First-principles data

r²SCAN run on Ag4Cu5 (P-1, triclinic), (001) facet, 5.8 Å film (remark: doubtful) finished: density of states within about 0.2 eV of the Fermi level = 0.274 states/eV per atom
optPBE-vdW run on Pd2Ga2Al (P-3m1), (11-20) surface, 8.4 Å film (remark: doubtful) finished: density of states within about 0.2 eV of the Fermi level = 0.422 states/eV per atom
r²SCAN run on LaAu4 (I4/mmm, tetragonal) finished: density of states within about 0.2 eV of the Fermi level = 0.328 states/eV per atom
BEEF-vdW run on NbPtCu (P-6m2, hexagonal), (11-20) facet, 10.8 Å film finished: density of states within about 0.2 eV of the Fermi level = 0.921 states/eV per atom
vdW-DF3-opt2 run on Mg2CuAl, (0001) film, about 13 Å thick (on the ordered crystal's own axes), with Ca for the outermost Mg finished: density of states within about 0.2 eV of the Fermi level = 0.507 states/eV per atom
LDA run on Ti2NbGe2 (P4/mbm, tetragonal), (100) facet, 13.6 Å film finished: density of states within about 0.2 eV of the Fermi level = 0.817 states/eV per atom
PBEsol run on LaAg2Sn2 (I4/mmm, tetragonal), (100) facet, 9.0 Å film (remark: doubtful) finished: density of states within about 0.2 eV of the Fermi level = 0.604 states/eV per atom
PBEsol run on Nb2C (P-3m1, trigonal), (10-10) facet, 10.8 Å film finished: density of states within about 0.2 eV of the Fermi level = 0.702 states/eV per atom
BEEF-vdW run on Y2PdGa2 (C2/m, monoclinic), (010) facet, 8.6 Å film finished: density of states within about 0.2 eV of the Fermi level = 0.852 states/eV per atom
r²SCAN+rVV10 run on Ni2AuInSb (P3m1, trigonal), (11-20) facet, 4.2 Å film (remark: doubtful) finished: density of states within about 0.2 eV of the Fermi level = 0.780 states/eV per atom
SCC-DFTB (tight binding) run on fcc Ag, (311) facet, 12.2 Å film finished: density of states within about 0.2 eV of the Fermi level = 0.328 states/eV per atom
LDA run on TiSnSSe3 (Cm), sheet, 1 layer finished: density of states within about 0.2 eV of the Fermi level = 0.250 states/eV per atom
rev-vdW-DF2 run on SbNbSe4 (C2/m, monoclinic), sheet, 1 layer (remark: doubtful: the cells may differ in a second way, such as a distortion that only some of them made, so their differences needn't come from the stated change) finished: density of states within about 0.2 eV of the Fermi level = 0.206 states/eV per atom
LDA run on beta-H2CoO2, sheet, 3 layers finished: density of states within about 0.2 eV of the Fermi level = 0.881 states/eV per atom, spin polarisation near the Fermi level = -99.94 %, largest spin moment on one atom = 2.552 μB
HSE06 run on ScZrSnC (P63mc, hexagonal), (10-10) facet, 11.6 Å film (remark: doubtful) finished: density of states within about 0.2 eV of the Fermi level = 0.305 states/eV per atom
PBEsol run on HfCuZn (P-62m, hexagonal), (10-10) facet, 5.8 Å film finished: density of states within about 0.2 eV of the Fermi level = 1.023 states/eV per atom
r²SCAN run on Sc3BiTe2 (I4/mmm, tetragonal), (100) facet, 8.3 Å film finished: density of states within about 0.2 eV of the Fermi level = 0.737 states/eV per atom
AM05 run on W2B (I4/mcm, tetragonal), (101) facet, 7.2 Å film finished: density of states within about 0.2 eV of the Fermi level = 0.572 states/eV per atom
LDA run on CoAlGe (P4/nmm), (100) surface, 5.8 Å film finished: density of states within about 0.2 eV of the Fermi level = 0.815 states/eV per atom, spin polarisation near the Fermi level = -17.19 %, largest spin moment on one atom = 0.262 μB
PBEsol run on PtNb2S4Se2 (C2/m, monoclinic), sheet, 2 layers finished: density of states within about 0.2 eV of the Fermi level = 0.185 states/eV per atom
N12 run on NiGe4 (P4/nbm, tetragonal), (101) facet, 7.6 Å film (remark: doubtful) finished: density of states within about 0.2 eV of the Fermi level = 0.309 states/eV per atom
PBEsol run on WCoNi2 (I4/mmm, tetragonal), (100) facet, 7.0 Å film finished: density of states within about 0.2 eV of the Fermi level = 1.169 states/eV per atom
r²SCAN run on Mo2RuNi, (100) film, about 8 Å thick ({110} on the underlying tetragonal axes), with Ag for the outermost Ni finished: density of states within about 0.2 eV of the Fermi level = 0.914 states/eV per atom
optB88-vdW run on TiNb2Cu (P4mm, tetragonal) finished: density of states within about 0.2 eV of the Fermi level = 0.968 states/eV per atom, mean Fermi velocity = 3.284 10⁵ m/s
PBEsol run on Ca4S3 (R-3m, rhombohedral), (10-11) facet, 6.8 Å film (remark: doubtful) finished: density of states within about 0.2 eV of the Fermi level = 0.453 states/eV per atom
HSE06 run on Fe2Ga3 (P-3m1) finished: density of states within about 0.2 eV of the Fermi level = 0.178 states/eV per atom, spin polarisation near the Fermi level = -2.17 %, largest spin moment on one atom = 2.769 μB
optB88-vdW run on Pt2AgGa2 (P4/mbm, tetragonal) finished: density of states within about 0.2 eV of the Fermi level = 0.224 states/eV per atom
HSEsol+SOC run on LaRhSi2 (P21/m, monoclinic) finished: density of states within about 0.2 eV of the Fermi level = 0.472 states/eV per atom
LDA run on Y3PtAl3Ge2 (P-62m, hexagonal), (10-10) facet, 6.0 Å film finished: density of states within about 0.2 eV of the Fermi level = 0.341 states/eV per atom
optB86b-vdW run on WTiSiGe3 (C2) finished: density of states within about 0.2 eV of the Fermi level = 0.386 states/eV per atom
HSE06 run on HfNb2C3 (P-3m1, trigonal), (10-10) facet, 8.3 Å film finished: density of states within about 0.2 eV of the Fermi level = 0.268 states/eV per atom
PBEsol run on Mo2O3, (10-11) film, about 10 Å thick, with S for the outermost O finished: density of states within about 0.2 eV of the Fermi level = 0.354 states/eV per atom